- ferroelectric NbLiO<sub>3</sub>, Si<sub>i</sub>, using elemental reference phases for the atomic chemical potentials: hybrid DFT (HSE06) (remark: a lower state may be missing; not checked against measurements) formation energy with Fermi level at valence band top (charge +2) -6.95 eV
- zinc-blende SiC, Gd<sub>C</sub>, under the most favourable growth conditions for the dopant, Δμ_Gd = -1.19 eV and Δμ_C = 0 eV relative to the elemental phases: r2SCAN with HSE06 band edges (remark: a lower state may be missing; not converged with the cell's size; the guest's 4f shell is frozen; not checked against measurements) formation energy with Fermi level at valence band top (charge +1) 9.86 eV, formation energy with Fermi level at valence band top (charge 0) 11.77 eV
- ZrO2 in P42/nmc, Sn on Zr's site, in the growth that favours it most, with chemical potentials relative to the elements of 0 eV for Sn and -5.55 eV for Zr: r2SCAN with HSE06 band edges (remark: not checked against measurements) formation energy with Fermi level at valence band top (charge 0) 0.56 eV, formation energy with Fermi level at valence band top (charge -1) 5.41 eV, formation energy with Fermi level at valence band top (charge -2) 9.53 eV, formation energy with Fermi level in mid gap 0.56 eV
- 2H-MoTe<sub>2</sub>, Al<sub>Mo</sub>, under the most favourable growth conditions for the dopant, Δμ_Al = -1.28 eV and Δμ_Mo = -0.86 eV relative to the elemental phases: r2SCAN+rVV10 with HSE06 band edges (remark: not checked against measurements) formation energy with Fermi level at valence band top (charge 0) 2.62 eV, formation energy with Fermi level at valence band top (charge -1) 3.12 eV, formation energy with Fermi level at valence band top (charge -2) 4.08 eV, formation energy with Fermi level at valence band top (charge -3) 5.42 eV, formation energy with Fermi level in mid gap 2.52 eV
- cubic CdS in F-43m, cubic, Ta<sub>Cd</sub>, under the most favourable growth conditions for the dopant, Δμ_Ta = -0.63 eV and Δμ_Cd = 0 eV relative to the elemental phases: r2SCAN with HSE06 band edges (remark: not checked against measurements) formation energy with Fermi level at valence band top (charge +2) -1.14 eV, formation energy with Fermi level at valence band top (charge +1) 0.36 eV
- monoclinic HfO2 in P21/c, Co on Hf's site, in the growth that favours it most, with chemical potentials relative to the elements of -1.77 eV for Co and -9.21 eV for Hf: r2SCAN with HSE06 band edges (remark: not checked against measurements) formation energy with Fermi level at valence band top (charge +1) 2.06 eV, formation energy with Fermi level at valence band top (charge 0) 2.84 eV, formation energy with Fermi level at valence band top (charge -1) 4.13 eV, formation energy with Fermi level at valence band top (charge -2) 6.51 eV, formation energy with Fermi level at valence band top (charge -3) 11.87 eV, formation energy with Fermi level in mid gap 0.82 eV
- zincite (ZnO), Nb<sub>Zn</sub>, at chemical potentials of 0 eV (Nb) and 0 eV (Zn) with respect to the elemental reference phases: r2SCAN with HSE06 band edges + a polaron self-interaction correction (remark: not checked against measurements) formation energy with Fermi level at valence band top (charge +2) -5.30 eV
- zinc-blende AlAs, W<sub>Al</sub>, under the most favourable growth conditions for the dopant, Δμ_W = 0 eV and Δμ_Al = -1.09 eV relative to the elemental phases: r2SCAN with HSE06 band edges (remark: the defect may not keep this charge in a larger cell; not checked against measurements) formation energy with Fermi level at valence band top (charge -2) 7.96 eV
- BN in F-43m, interstitial P, in the growth that favours it most, with chemical potentials relative to the elements of 0 eV for P: r2SCAN with HSE06 band edges (remark: a lower state may be missing; not checked against measurements) formation energy with Fermi level at valence band top (charge -1) 22.13 eV
- B-Ta2O5 in C2/c, Ru on Ta's site, in the growth that favours it most, with chemical potentials relative to the elements of -1.39 eV for Ru and -8.07 eV for Ta: r2SCAN with HSE06 band edges (remark: not checked against measurements) formation energy with Fermi level at valence band top (charge +3) -2.16 eV, formation energy with Fermi level at valence band top (charge +2) -1.33 eV, formation energy with Fermi level at valence band top (charge +1) -0.28 eV, formation energy with Fermi level at valence band top (charge 0) 1.07 eV, formation energy with Fermi level at valence band top (charge -1) 3.68 eV, formation energy with Fermi level at valence band top (charge -2) 6.86 eV
- cristobalite-like GeSe<sub>2</sub> in I-42d, tetragonal, substitutional vanadium on the Ge site, under the most favourable growth conditions for the dopant, Δμ_V = -2.57 eV and Δμ_Ge = -0.89 eV relative to the elemental phases: r2SCAN+rVV10 with HSE06 band edges (remark: not checked against measurements) formation energy with Fermi level at valence band top (charge +1) 0.43 eV, formation energy with Fermi level at valence band top (charge 0) 0.85 eV, formation energy with Fermi level at valence band top (charge -1) 2.19 eV, formation energy with Fermi level at valence band top (charge -2) 4.53 eV, formation energy with Fermi level at valence band top (charge -3) 6.67 eV, formation energy with Fermi level in mid gap 0.85 eV
- hexagonal GeO<sub>2</sub>, Fe<sub>Ge</sub>, under the most favourable growth conditions for the dopant, Δμ_Fe = -2.59 eV and Δμ_Ge = -3.08 eV relative to the elemental phases: r2SCAN with HSE06 band edges (remark: not checked against measurements) formation energy with Fermi level at valence band top (charge +2) -0.40 eV, formation energy with Fermi level at valence band top (charge +1) 0.10 eV, formation energy with Fermi level at valence band top (charge 0) 1.77 eV, formation energy with Fermi level at valence band top (charge -1) 4.69 eV, formation energy with Fermi level in mid gap 1.77 eV
- cubic BAs, Ta<sub>i</sub>, optimal growth conditions for doping, Ta at -1.83 eV on a chemical-potential scale where the pure element is 0: r2SCAN with HSE06 band edges (remark: a lower state may be missing; the defect may not keep this charge in a larger cell; an unsure finite-size correction; not checked against measurements) formation energy with Fermi level at valence band top (charge +3) 7.26 eV
- GaInZnO<sub>4</sub> in R3m, rhombohedral, Pt<sub>Ga</sub>, using elemental reference phases for the atomic chemical potentials: hybrid DFT (HSE06) (remark: not converged with the cell's size; a hybrid suits this metal reservoir poorly; not checked against measurements) formation energy with Fermi level at valence band top (charge +2) 4.55 eV
- cuprite (Cu<sub>2</sub>O), N<sub>i</sub>, optimal growth conditions for doping, N at -1.03 eV on a chemical-potential scale where the pure element is 0: r2SCAN with HSE06 band edges (remark: a lower state may be missing; not checked against measurements) formation energy with Fermi level at valence band top (charge +1) 3.27 eV, formation energy with Fermi level at valence band top (charge 0) 4.21 eV, formation energy with Fermi level at valence band top (charge -1) 5.58 eV, formation energy with Fermi level in mid gap 4.21 eV
- β-Ga<sub>2</sub>O<sub>3</sub> in C2/m, monoclinic, Au<sub>i</sub>, optimal growth conditions for doping, Au at 0 eV on a chemical-potential scale where the pure element is 0: r2SCAN with HSE06 band edges (remark: a lower state may be missing; not checked against measurements) formation energy with Fermi level at valence band top (charge +2) 1.06 eV, formation energy with Fermi level at valence band top (charge +1) 2.05 eV, formation energy with Fermi level in mid gap 4.15 eV